First-principles data

1. (010) Ag2CuSn surface (P21/m, monoclinic), 9.1 Å thick: PET-MAD-S 1.6 (machine-learned potential) surface energy 0.8 J/m2